First-principles data

We ran r²SCAN+rVV10//rev-vdW-DF2 on the reaction ScBr3* + AlH2* → AlH2Br* + ScBr2* on Al/Sc-terminated Al3Sc(111) (remark: this method puts whole depositions too far uphill) and found that its reaction energy relative to isolated adsorbed species, without coadsorbate interactions is 1.07 eV.

When the reaction H* + H* → H2(g) (recombinative desorption) with one atom from each of two neighbouring top atoms that aren't dimerised (GeH-H and GeH-H) on H/Ge(001)-(2×1) with ε∥ = −1.5% (2.48 nm² surface cell) is calculated with HSE06-D3(BJ)//r²SCAN+rVV10 (remark: not checked against measurements), the ΔE_rxn (separated products) is 0.00 eV, the reaction energy to the adsorbed products, before desorption is -0.02 eV and the energy of desorption of the gaseous product is 0.02 eV.

When cyclo[C(CHCH2)CHCH(O)CHCHCH]* → cyclo[C(CCH2)CHCH(O)CHCHCH]* + H* on Mo(111) is calculated with rev-vdW-DF2 (remark: not checked against measurements), the reaction energy relative to isolated adsorbed species, without coadsorbate interactions is 0.07 eV.

We ran r²SCAN+rVV10//rev-vdW-DF2 on the reaction Ru(C6H6)(tmm)* + O* → Ru(tmm)* + cyclo[CH(O)CHCHCHCHCH]* on Ru(0001) (tmm: trimethylenemethane) (remark: this method puts whole depositions too far uphill) and found that its reaction energy relative to isolated adsorbed species, without coadsorbate interactions is -1.67 eV.

We ran rev-vdW-DF2//r²SCAN+rVV10 on the etch step (*Ge)2(*SiH)GeH + Br(g) → (*Ge)2(*SiH)Ge• + HBr(g) (Br• taking H) on Si0.5Ge0.5(100)-(2×1):H (one H per dimer atom) (1.22 nm² surface cell) (remark: not checked against measurements; one random arrangement of the alloy; without the halogen atom's spin-orbit coupling) and found that its ΣE(isolated products) − ΣE(isolated reactants) is -0.88 eV and its E(adsorbed products) − E(separated reactants) is -1.18 eV.

We ran r²SCAN+rVV10 on the etch step (*Si)2(*SiF)SiF → the surface without it + SiF2(g) (SiF2 leaving, with its neighbour's F; once the site has reacted with 1 F2) on clean Si(100) p(2×2) with asymmetric dimers (1.18 nm² surface cell) (remark: not checked against measurements; for the first to leave a perfect terrace; it's only for a move to another site; its electronic state is in doubt; other bonds change too) and found that its reaction energy to the adsorbed products, before desorption is 2.94 eV.

We ran RPBE//rev-vdW-DF2 on the dissociation of adsorbed Ni(CO)4 into adsorbed Ni(CO)3 and CO on the Si-terminated NiSi2(111) surface (remark: this method puts whole depositions too far uphill) and found that its reaction energy relative to isolated adsorbed species, without coadsorbate interactions is 0.28 eV.

When the reaction Ti(CH3CH(CH3)O)3(NH2)* → Ti(CH3CH(CH3)O)2(NH2)* + CH3CH(CH3)O* on N/Ti-terminated TiN(100) is calculated with RPBE//rev-vdW-DF2 (remark: this method puts whole depositions too far uphill), the reaction energy relative to isolated adsorbed species, without coadsorbate interactions is 0.67 eV.